Calculated properties

With hybrid DFT (HSE06), we obtain for CsMgInAs2 (space group C2/m) a computed band gap of 1.4 eV.
Calculations on antiperovskite Ti3AlC with DFT (PBEsol) yield a computed band gap of 0.0 eV.
Calculations on KAsF6 (space group C2/m) with r2SCAN+rVV10 yield a computed band gap of 6.5 eV.
With hybrid DFT (HSE06), we obtain for a SnSi2Ge3(110) slab (space group C2/m) (H-terminated 7.9 Å slab) a computed band gap of 1.6 eV.
Calculations on Fe2Pt2Ni5 (space group C2/m) with PBEsol+DMFT yield a computed band gap of 0.0 eV.
With HSEsol, we obtain for a MnCo3Al4(110) slab (space group P4/mmm) (film 4.0 angstroms in thickness) a computed band gap of 0.0 eV.
Calculations on CaMg5AlGa (space group C2/c) with HSE03 yield a computed band gap of 0.0 eV.
With BEEF-vdW, we obtain for a MgCuP(10-10) slab (space group P-62m) (film 10.9 angstroms in thickness) a computed band gap of 0.0 eV.
With rVV10, we obtain for a sheet of SnBiSe (space group P3m1) (2 layers) a computed band gap of 0.0 eV.
Calculations on a BaMgPtGe2(100) slab (space group I-4m2) (film 4.4 angstroms in thickness) with DFT (PBEsol) yield a computed band gap of 0.0 eV.
With hybrid DFT (HSE06), we obtain for Nb5CoRu5Pt (space group Imm2) a computed band gap of 0.0 eV.
Calculations on Ta2V2CN3 (space group P3m1) with hybrid DFT (HSE06) yield a computed band gap of 0.0 eV.